Cu2AlBSe4 in Pc
functional: r2SCAN
formation energy: -0.46 eV atom⁻¹

ReF4 (rhenium tetrafluoride) in I4/mmm, #139
functional: r2SCAN
largest local moment: 1.34 Bohr magnetons
volume magnetization μ0M: 0.00 T
energy gain of the FM state over the most stable alternative spin configuration: -168 meV per magnetic atom